amorphous Ga-Zn oxide (Ga:Zn = 1:5), Ga atom (neighbours O at 1.84, 1.84 and 1.86 Å; H at 1.58 Å; nearest metal Zn at 2.84 Å; 1.58 Å from the defect) at an O vacancy holding two H (charge 0; as two H on metals; the missing O was bonded to 1 Ga and 3 Zn; nearest metals Zn at 1.6 Å, Ga at 2.0 Å, Zn at 2.2 Å, Zn at 2.3 Å and Ga at 3.3 Å) | HSE06 on r²SCAN geometries (remark: such values missed their lab check; a learned potential made the glass) | C_Q (e²qQ/h) of ⁷¹Ga: -17.5 MHz | electric-field-gradient (EFG) asymmetry η: 0.68
(-111)-oriented monoclinic HfO2 after surface hydroxylation (2.3 × 10¹⁴ terminal and 2.3 × 10¹⁴ bridging OH groups/cm²), surface Hf atom (bonded to 6 O, and to Cl of the adsorbate; 1.5 Å below the adsorbate-free surface's top heavy atom; one of 2 alike) beside reacted WCl6 (split into Cl5W (on Hf and O) and Cl (on Hf)), adsorbed at a surface density of 0.76 × 10¹⁴ per cm² | PBEsol ΔSCF on r²SCAN+rVV10 geometries (remark: its lab check passed, but had no case like this; other products may be lower; less sure for a transition metal in a compound) | XPS chemical shift of Hf 4f7/2 from the substrate component: 0.05 eV
diamond cubic silicon, pair made of a Ni interstitial defect and a Ga substitutional, spin state with total moment 1 μB for defect charge 0 and 0 μB for defect charge -1 | DD-r²SCAN (remark: such values missed their lab check) | vertical emission energy for radiative electron capture at charge state 0: 0.46 eV | vertical optical ionization energy, electron to the conduction band, initial charge state -1: 0.66 eV | vertical photoluminescence energy for hole capture at charge -1: 0.49 eV | vertical optical transition energy for hole ionization at q = 0: 0.69 eV
aqueous cleavage of the Si-H bond of SiH-H at an edge of a ten-atom, H-capped silicon cage mimicking a (100) face, by NH2O⁻, microsolvated by 3 extra waters, 1 mol/L etchant, associative route | r²SCAN-D4/SMD//B3LYP-D4 (remark: this method missed its lab check; in ωB97M-V/SMD it lies below a neighboring minimum, so is no barrier from that side) | G_rel of the 1st TS (forming Si–O bond, 25 °C, zero at separated reactants): 27.0 kJ/mol
α-gallium nitride, pair made of a substitutional P impurity at the N site and a substitutional Fe impurity at the Ga site, charge -1, spin 2, about Cs symmetry, nucleus: Ga with 3 N at 1.95 Å and 1 P at 2.20 Å, 3.75 Å from the atom with the most spin | r²SCAN on HSE06 geometries | ⁶⁹Ga nuclear quadrupole coupling eQV_zz/h: -11.6 MHz | spin density integrated over the atom's Voronoi cell: 0.004 electrons
rearranged fluorinated hex-La2O3(0001) carrying F and 6.7 adsorbed HF per nm², in-plane supercell area: 1.20 nm2 | HSE06//r²SCAN+rVV10 (remark: a rebuilt layer, which a real surface needn't reach) | highest occupied energy level in the top half of the slab with respect to vacuum: -6.94 eV | E_CBM − E_vac for the slab's top half: -0.85 eV
single Br atom on free-standing graphene with a divacancy whose 4 edge carbons are substituted by O | rev-vdW-DF2 on r²SCAN+rVV10 geometries (remark: r2SCAN+rVV10 missed the one such barrier measured; bonds of the sheet break open; the atom probably desorbs more easily than it passes; partly strain, at r2SCAN+rVV10's lattice constant) | barrier to cross the sheet from the site where it first adsorbs: 3.21 eV
ZB ZnS(110) at a coverage of 1 H2S per top-layer Zn (2/3 as H2S*, 1/3 as SH* + H*), band of the S-H stretch of hydrogen-bonded SH2 bonded to Zn (the higher in wavenumber of 2 such; one mode per cell) at the reacting site before the step S-H* + HfCl4 → S-HfCl3* + HCl, slab model with a cell area of 1.2 nm² | rev-vdW-DF2 (remark: not checked against measurements) | IR intensity per cell from the dynamic dipole normal to the surface: 36 km/mol
zircon-type hafnium silicate, pair made of antisite Si on the Hf sublattice and antisite Si on the Hf sublattice, charge +3, spin 3/2, about C1 symmetry, nucleus: Si with 4 O at 1.60 to 1.70 Å, 1.7 Å from the atom with the most spin | r²SCAN on HSE06 geometries | spin density integrated over the atom's Voronoi cell: -0.010 electrons
aqueous cleavage of the Ge-Si bond of Ge(OH)2-Si on an edge of a ten-atom cage cut from silicon and capped with H, as on a (100) face, with Si elsewhere (a cluster model of SiGe) by OH⁻, microsolvated by 3 extra waters, 1 mol/L etchant, associative route | ωB97M-V/SMD//B3LYP-D4 (remark: this method missed its lab check; no saddle was found, so a constrained structure stands in for it) | electronic energy change from the isolated reactants to transition state 2 (Ge-Si bond dissociation): -27.0 kJ/mol
conversion of adsorbed CH3CH2OH to adsorbed CH3CH2O plus adsorbed hydrogen on Rh(111) covered beforehand by 1.3 hfac per nm², 1.57 nm² cell, hfac: hexafluoroacetylacetonate | rev-vdW-DF2 (remark: not checked against measurements) | ΔE_rxn (species adsorbed separately): 0.01 eV
Zn4SeS3 [P-43m], Co interstitial defect, chemically ordered alloy, elemental reservoirs (Δμi = 0 for all species) | rev-vdW-DF2 with HSE06 band edges (remark: a lower state may be missing; not checked against measurements) | midgap formation energy: 2.35 eV | stable charge state q at midgap EF: 1 e
TaI5 adsorbed on Al-terminated Al3Ta(110) precovered with 7.2 CH3 per nm², 1.4 nm² cell | rev-vdW-DF2 (remark: this method missed its lab check on clean surfaces; the layer has a lower arrangement that the search missed) | energy of adsorption (negative = exothermic): -0.58 eV
wurtzite AlN [P63mc], Pt on Al's site, charge -1, spin 1, about Cs symmetry, nucleus: N with 4 Al at 1.90 to 1.91 Å, 3.05 Å from the atom with the most spin | hybrid DFT (HSE06) | ¹⁴N Fermi contact hyperfine constant: 6.50 MHz | axial part b of the ¹⁴N hyperfine interaction (A∥ = a_iso + 2b): 1.03 MHz | spin density integrated over the atom's Voronoi cell: 0.044 electrons | s-orbital spin population in the atom's PAW sphere: 0.005 electrons | integrated p spin density inside the atomic PAW sphere: 0.026 electrons
B4 zinc oxide, substitutional C impurity at the O site, spin state with total moment 2 μB for defect charge 0 and 1 μB for defect charge -1 | DFT (r2SCAN) (remark: one charge would lose its carrier to a band; such values missed their lab check) | relaxation energy in charge state 0, from the equilibrium geometry of charge state -1: 0.57 eV | Huang-Rhys parameter for charge state 0, from the relaxed geometry of charge state -1: 20 | effective phonon energy at charge 0, 0/-1 configuration coordinate: 21 meV | relaxation energy in charge state -1, from the equilibrium geometry of charge state 0: 0.56 eV | Huang-Rhys parameter for charge state -1, from the relaxed geometry of charge state 0: 19 | effective phonon energy at charge -1, 0/-1 configuration coordinate: 21 meV
gas-phase abstraction Pt(CH3)2(cod) + Br → Pt(CH2)(CH3)(cod) + HBr, cod: 1,5-cyclooctadiene | ωB97M-V//ωB97X-D3(BJ) | Eckart tunnelling factor κ at 100 °C for the highest TS: 1 | Eckart tunnelling factor κ at 200 °C for the highest TS: 1 | Eckart tunnelling factor κ at 300 °C for the highest TS: 1 | Eckart tunnelling factor κ at 400 °C for the highest TS: 1
fluorine-passivated α-Al2O3(0001) with 10.2 fluorine atoms per nm², ligand transfer F* + Al(C2H5)3 → C2H5* + AlF(C2H5)2, which hands C2H5 to a top Al atom (originally bonded to 2 O and 2 F), in-plane supercell area: 1.37 nm2 | transition-state theory on r²SCAN+rVV10 (remark: this method missed its lab check on barriers; a higher saddle may lie on the way; the products lie above the transition state; the starting site has a lower form) | log10 of the kinetic constant in s⁻¹ for the adsorbed molecule passing over the barrier at 150 °C: 11.6 | log10 of the kinetic constant in s⁻¹ for the adsorbed molecule passing over the barrier at 250 °C: 11.8 | log10 of the kinetic constant in s⁻¹ for the adsorbed molecule passing over the barrier at 350 °C: 12.0
polar orthorhombic (Pca21) ZrO2 with Al on 12.5% of the cation sites and compensating vacancies on 3.12% of the O sites, with the dopants filling adjacent cation planes in turn, normal to the polar phase's b axis, Zr28Al4O62 supercell, zero stress | HSE06 on r²SCAN+rVV10 geometries (remark: not checked against measurements; the polar phase is strongly distorted) | calculated VBM–CBM gap (counting any defect levels): 5.27 eV
*HCHO → *HCO + *H on CH2CHCH2*-precovered Ir(111), 2.9 CH2CHCH2* nm⁻², periodic surface cell of 1.03 square nanometres | RPBE//rev-vdW-DF2 (remark: the saddle is mainly another motion than the bond's breaking) | reaction barrier measured from the adsorbed reactant: 0.15 eV | reverse barrier height, Eb,rev, from products at infinite separation on the surface: 0.70 eV
amorphous indium-zinc oxide (1:2 In:Zn), O atom (bonded to 4 Zn; 1.80 Å from the defect) at interstitial H (charge -1; as a hydroxyl; nearest metals Zn at 2.2 Å, Zn at 2.2 Å, Zn at 2.6 Å, In at 2.7 Å and In at 2.9 Å) | HSE06 on r²SCAN geometries (remark: such values missed their lab check; a learned potential made the glass; it may ionize in a larger cell; metals trap two of the electrons, and in HSE06 such forms are almost never as stable as charge +1; the sign means little, as η is near 1) | oxygen-17 quadrupolar coupling C_Q: -3.12 MHz
α-cristobalite SiO2(101) with 4.9 single silanols per nm², band of the Hf-O stretch of OH bonded to Hf (one mode per cell) at the reacting site after the step Hf-O-H* + AlMe3 → Hf-O-AlMe2* + CH4 (earlier: HfCl4 binds at O-H and loses Cl as HCl, then H2O replaces the grafted group's Cl with OH, releasing HCl (three times)), 1.6 nm² cell | r²SCAN+rVV10 (remark: the product may have lower forms; less sure, as it couples to atoms that were held) | weight of the assigned motion in the band: 32 %
the gas-phase abstraction Rh(Me-amd)(CO)2 + O → Rh(CH3NC(CH2)NCH3)(CO)2 + OH, Me-amd: N,N'-dimethylacetamidinate | PBE0-D3(BJ)//ωB97X-D3(BJ) (remark: the same calculation in ωB97M-V missed its lab check on activation energies; the saddle lies below the separated products) | enthalpy of activation at 298 K (triplet pathway, from separated reactants): -35.7 kJ/mol
monolayer of SnS-type SnGeSe2 whose upper sublayer holds Ge and Se and whose lower sublayer holds Sn and Se, polar input structure, geometry optimized | r²SCAN+rVV10 (remark: not checked against measurements) | d_min(Sn–Se) for Sn with CN = 5: 2.70 Å | distance from 5-coordinate Sn to its farthest Se neighbor: 3.36 Å | d_min(Ge–Se) for Ge with CN = 5: 2.52 Å | distance from 5-coordinate Ge to its farthest Se neighbor: 3.51 Å
amorphous gallium-zinc oxide (2:1 Ga:Zn), O atom (neighbours Ga at 1.98 Å (which has 4 O), Zn at 2.03 Å (4 O), Zn at 2.09 Å (4 O), Zn at 2.09 Å (4 O); 2.44 Å from the defect) at an O vacancy holding two H (charge +1; as H2; the missing O was bonded to 2 Ga and 2 Zn; nearest metals Ga at 2.2 Å, Ga at 2.3 Å, Zn at 2.3 Å, Zn at 2.4 Å and Zn at 3.4 Å) | DFT (r2SCAN) (remark: a learned potential made the glass; this form is never the stable one in HSE06) | s-orbital spin population in the atom's PAW sphere: 0.006 electrons | p component of the local spin magnetization in the PAW sphere: 0.044 electrons